DFT results

We ran r2SCAN+rVV10 on amorphous As30Te59Se11 (remark: a learned potential made the glass) and found that its harmonic lattice specific heat C_V at 500 K is 0.232 J g⁻¹ K⁻¹ and its harmonic lattice specific heat C_V at 600 K is 0.232 J g⁻¹ K⁻¹. When melt-quenched amorphous SiC9 (ρ = 3.235 g/cm³) is calculated with r2SCAN+rVV10 (remark: a learned potential made the glass), the harmonic lattice specific heat C_V at 100 K is 0.0779 J g⁻¹ K⁻¹, the harmonic lattice specific heat C_V at 150 K is 0.197 J g⁻¹ K⁻¹, the harmonic lattice specific heat C_V at 200 K is 0.344 J g⁻¹ K⁻¹, the harmonic lattice specific heat C_V at 250 K is 0.503 J g⁻¹ K⁻¹, the harmonic lattice specific heat C_V at 300 K is 0.659 J g⁻¹ K⁻¹ and the harmonic lattice specific heat C_V at 400 K is 0.934 J g⁻¹ K⁻¹. When amorphous Hf59Ti24Ta17 oxide is calculated with r2SCAN+rVV10 (remark: a learned potential made the glass), the harmonic lattice specific heat C_V at 100 K is 0.128 J g⁻¹ K⁻¹, the harmonic lattice specific heat C_V at 150 K is 0.194 J g⁻¹ K⁻¹, the harmonic lattice specific heat C_V at 200 K is 0.247 J g⁻¹ K⁻¹, the harmonic lattice specific heat C_V at 250 K is 0.287 J g⁻¹ K⁻¹, the harmonic lattice specific heat C_V at 300 K is 0.316 J g⁻¹ K⁻¹ and the harmonic lattice specific heat C_V at 400 K is 0.355 J g⁻¹ K⁻¹. We ran r2SCAN on a-FeNiSiB (atomic ratio Fe:Ni:Si:B = 57:14:7:22) (remark: a learned potential made the glass) and found that its harmonic lattice specific heat C_V at 500 K is 0.526 J g⁻¹ K⁻¹ and its harmonic lattice specific heat C_V at 600 K is 0.536 J g⁻¹ K⁻¹. When a-ZrY (atomic ratio Zr:Y = 51:49) is calculated with r2SCAN (remark: a learned potential made the glass; some cells are partly ordered), the harmonic lattice specific heat C_V at 100 K is 0.218 J g⁻¹ K⁻¹, the harmonic lattice specific heat C_V at 150 K is 0.247 J g⁻¹ K⁻¹, the harmonic lattice specific heat C_V at 200 K is 0.260 J g⁻¹ K⁻¹, the harmonic lattice specific heat C_V at 250 K is 0.266 J g⁻¹ K⁻¹, the harmonic lattice specific heat C_V at 300 K is 0.269 J g⁻¹ K⁻¹ and the harmonic lattice specific heat C_V at 400 K is 0.272 J g⁻¹ K⁻¹. When melt-quenched amorphous Ti–Nb–Bi–O (17.8 at.% Ti, 8.6 at.% Nb, 6.6 at.% Bi and 67 at.% O) is calculated with r2SCAN+rVV10 (remark: a learned potential made the glass), the harmonic lattice specific heat C_V at 100 K is 0.187 J g⁻¹ K⁻¹, the harmonic lattice specific heat C_V at 150 K is 0.283 J g⁻¹ K⁻¹, the harmonic lattice specific heat C_V at 200 K is 0.359 J g⁻¹ K⁻¹, the harmonic lattice specific heat C_V at 250 K is 0.415 J g⁻¹ K⁻¹, the harmonic lattice specific heat C_V at 300 K is 0.456 J g⁻¹ K⁻¹ and the harmonic lattice specific heat C_V at 400 K is 0.509 J g⁻¹ K⁻¹. When amorphous Fe65Co17Nb13Zr5 is calculated with r2SCAN (remark: a learned potential made the glass; some cells are partly ordered), the harmonic lattice specific heat C_V at 500 K is 0.386 J g⁻¹ K⁻¹ and the harmonic lattice specific heat C_V at 600 K is 0.389 J g⁻¹ K⁻¹. We ran r2SCAN+rVV10 on melt-quenched amorphous Hf–Y–O (31.6 at.% Hf, 2 at.% Y and 66.3 at.% O) (remark: a learned potential made the glass) and found that its harmonic lattice specific heat C_V at 500 K is 0.324 J g⁻¹ K⁻¹ and its harmonic lattice specific heat C_V at 600 K is 0.334 J g⁻¹ K⁻¹. When melt-quenched amorphous Ga–Sn–In–Zn–O (14.3 at.% Ga, 9.5 at.% Sn, 7.9 at.% In, 7.9 at.% Zn and 60.3 at.% O) is calculated with r2SCAN+rVV10 (remark: a learned potential made the glass), the harmonic lattice specific heat C_V at 100 K is 0.184 J g⁻¹ K⁻¹, the harmonic lattice specific heat C_V at 150 K is 0.270 J g⁻¹ K⁻¹, the harmonic lattice specific heat C_V at 200 K is 0.336 J g⁻¹ K⁻¹, the harmonic lattice specific heat C_V at 250 K is 0.386 J g⁻¹ K⁻¹, the harmonic lattice specific heat C_V at 300 K is 0.422 J g⁻¹ K⁻¹ and the harmonic lattice specific heat C_V at 400 K is 0.468 J g⁻¹ K⁻¹. When melt-quenched amorphous GeTeSe (atomic ratio Ge:Te:Se = 40:37:23) is calculated with r2SCAN+rVV10 (remark: a learned potential made the glass), the harmonic lattice specific heat C_V at 100 K is 0.198 J g⁻¹ K⁻¹, the harmonic lattice specific heat C_V at 150 K is 0.229 J g⁻¹ K⁻¹, the harmonic lattice specific heat C_V at 200 K is 0.243 J g⁻¹ K⁻¹, the harmonic lattice specific heat C_V at 250 K is 0.250 J g⁻¹ K⁻¹, the harmonic lattice specific heat C_V at 300 K is 0.254 J g⁻¹ K⁻¹ and the harmonic lattice specific heat C_V at 400 K is 0.258 J g⁻¹ K⁻¹. When amorphous Co56B28Hf10Ni6 is calculated with r2SCAN (remark: a learned potential made the glass), the harmonic lattice specific heat C_V at 500 K is 0.405 J g⁻¹ K⁻¹ and the harmonic lattice specific heat C_V at 600 K is 0.413 J g⁻¹ K⁻¹. We ran r2SCAN+rVV10 on melt-quenched amorphous SiC0.695 (ρ = 2.500 g/cm³) (remark: a learned potential made the glass) and found that its harmonic lattice specific heat C_V at 500 K is 0.974 J g⁻¹ K⁻¹ and its harmonic lattice specific heat C_V at 600 K is 1.02 J g⁻¹ K⁻¹. We ran r2SCAN on a-FeSn (remark: a learned potential made the glass; the alloy has partly unmixed) and found that its harmonic lattice specific heat C_V at 100 K is 0.203 J g⁻¹ K⁻¹, its harmonic lattice specific heat C_V at 150 K is 0.241 J g⁻¹ K⁻¹, its harmonic lattice specific heat C_V at 200 K is 0.259 J g⁻¹ K⁻¹, its harmonic lattice specific heat C_V at 250 K is 0.268 J g⁻¹ K⁻¹, its harmonic lattice specific heat C_V at 300 K is 0.273 J g⁻¹ K⁻¹ and its harmonic lattice specific heat C_V at 400 K is 0.278 J g⁻¹ K⁻¹. When amorphous As37Te40Se23 is calculated with r2SCAN+rVV10 (remark: a learned potential made the glass), the harmonic lattice specific heat C_V at 500 K is 0.254 J g⁻¹ K⁻¹ and the harmonic lattice specific heat C_V at 600 K is 0.255 J g⁻¹ K⁻¹. We ran r2SCAN+rVV10 on melt-quenched amorphous C:H (89 at.% C and 11 at.% H, ρ = 2.505 g/cm³) (remark: a learned potential made the glass) and found that its harmonic lattice specific heat C_V at 500 K is 1.31 J g⁻¹ K⁻¹ and its harmonic lattice specific heat C_V at 600 K is 1.51 J g⁻¹ K⁻¹. We ran r2SCAN+rVV10 on melt-quenched amorphous In–Hf–O (28.1 at.% In, 9.9 at.% Hf and 62 at.% O) (remark: a learned potential made the glass) and found that its harmonic lattice specific heat C_V at 500 K is 0.379 J g⁻¹ K⁻¹ and its harmonic lattice specific heat C_V at 600 K is 0.390 J g⁻¹ K⁻¹.